| Compound | Symmetry | Case | Functional | Average nearest-neighbor outward relaxation at the defect site [angstrom] | Maximum host-atom displacement [angstrom] |
|---|---|---|---|---|---|
| As1 N2 U2 | No. 164 | neutral point defect V_U, 30-atom cell | DFT-PBEsol | 0.281 | 0.309 |
| Hf1 Nb2 O8 Ti1 | No. 5 | neutral point defect V_O (next to 2 Nb and 1 Ti), 36-atom cell | DFT-r2SCAN | -0.392 | 0.632 |
| Pd3Bi | Pmma | neutral Pd vacancy (site 2 of 4), 32-atom cell | DFT-r2SCAN | -0.031 | 0.051 |
| Ag1 Cl6 Li2 Mn1 | No. 1 | neutral point defect Ag_Li (site 2 of 2), 30-atom cell | DFT-r2SCAN | 0.092 | 0.140 |
| Au1 Cu5 | No. 189 | neutral point defect V_Cu (next to 3 Au and 9 Cu), 36-atom cell | DFT-r2SCAN | -0.018 | 0.144 |
| As5 Ga8 Sb3 | No. 25 | neutral point defect V_Sb (site 1 of 2), 32-atom cell | DFT-r2SCAN | -0.256 | 0.721 |
| Al3 Ga1 Pt4 Sr2 | No. 115 | neutral point defect V_Al (5-fold site), 30-atom cell | DFT-r2SCAN | -0.034 | 0.426 |
| Ru1 Si1 Zr1 | No. 9 | neutral point defect V_Zr (9-fold site), 36-atom cell | DFT-r2SCAN | -0.109 | 0.394 |
| Al3 Mn1 V12 | No. 47 | neutral point defect v_Al (site 1 of 2), 32-atom cell | DFT-r2SCAN | 0.003 | 0.045 |
| huntite-type ErAl3B4O12 | - | neutral point defect V_B (site 2 of 2), 40-atom cell | DFT-PBEsol | 0.064 | 0.162 |
| Hf4Mn | I4/m | neutral Hf vacancy, 25-atom cell | DFT-r2SCAN | 0.008 | 0.194 |
| Sb2 Ti1 V5 | No. 115 | neutral vanadium antisite on the Ti site, 32-atom cell | DFT-r2SCAN | -0.017 | 0.051 |
| O4 Rb2 Zn3 | No. 15 | neutral point defect V_Rb, 36-atom cell | DFT-r2SCAN | 0.047 | 0.527 |
| Al2 Nb1 V1 | No. 123 | neutral point defect v_Al, 32-atom cell | DFT-r2SCAN | -0.010 | 0.073 |
| Cd1 Mg2 Te4 Zn1 | No. 160 | neutral point defect V_Te (next to 1 Cd and 3 Zn), 32-atom cell | DFT-HSE06 | -0.041 | 1.145 |
| SrRh6As4 | P-6m2 | neutral Rh vacancy (11-fold site), 33-atom cell | DFT-r2SCAN | -0.032 | 0.142 |